cubic AuZn(111) deposited on hexagonal Cr2AlC(0001) by r2SCAN+rVV10 => work of separation per unit area 3.84 J/m², minimum atom–atom distance between film and substrate 2.61 angstrom, contact potential difference Φ(film) − Φ(substrate) -0.244 eV
cubic Ba2MgWO6(110) on top of cubic ZrOS(110) by r2SCAN+rVV10 with HSE06 band edges => valence-band edge of the film above that of the substrate -1.64 eV, conduction-band edge of the film above that of the substrate -0.837 eV
Im-3m Na(110) on I41/amd ScVO4(100) by r2SCAN+rVV10 (remark: this method failed a lab check: work of separation) => work of separation per unit area 1.04 J/m²
orthorhombic GeAsSe(001) deposited on cubic NaF(100) by r2SCAN+rVV10 => work of separation per unit area 0.199 J/m², minimum atom–atom distance between film and substrate 3.10 angstrom, interfacial dipole 0.252 eV
cubic ZrOS(100) deposited on hexagonal WSe2(0001), coincidence cell 2 by r2SCAN+rVV10 => work of separation per unit area 0.612 J/m², minimum atom–atom distance between film and substrate 2.87 angstrom, interfacial dipole 0.0474 eV
Fm-3m Ag(110) on R-3m Sr2NI(10-14) by r2SCAN+rVV10 (remark: this method failed a lab check: work of separation) => work of separation per unit area 1.10 J/m²
rhombohedral KLaO2(10-14) on top of tetragonal MgH2(100), coincidence cell 2 by r2SCAN+rVV10 with HSE06 band edges => valence-band edge of the film above that of the substrate 1.41 eV, conduction-band edge of the film above that of the substrate 1.66 eV
tetragonal LuVO4(100) deposited on trigonal CaMg2N2(0001) by r2SCAN+rVV10 => work of separation per unit area 0.825 J/m², minimum atom–atom distance between film and substrate 1.96 angstrom, interfacial dipole 1.32 eV
monoclinic Cu2GeS3(010) deposited on cubic TiNiSn(110) by r2SCAN+rVV10 => work of separation per unit area 2.13 J/m², minimum atom–atom distance between film and substrate 2.21 angstrom, interfacial dipole 0.682 eV
monoclinic Ga2O3(100) deposited on orthorhombic CaSc2O4(100) by r2SCAN+rVV10 => work of separation per unit area 1.27 J/m², minimum atom–atom distance between film and substrate 1.95 angstrom, interfacial dipole 1.52 eV
Li2ThPt2 [R-3m] by r²SCAN => bulk elastic modulus 89 GPa
vertical WSTe/phosphorene heterostructure of monolayers by HSE06 with r2SCAN's spin-orbit shift => theoretical band gap E_g of the bottom layer 1.55 eV, theoretical band gap E_g of the top layer 1.65 eV